Calculated properties

At the DFT (r2SCAN) level, Al substituting for Sn in Ba5Ga5Sn in P-6m2 (1 in 4) shows a lattice constant a of 6.009 Å, a lattice constant c of 10.97 Å, a mean distance from the doped site to its 5 nearest neighbours of 3.518 Å and a change in volume per atom of 0.093 %.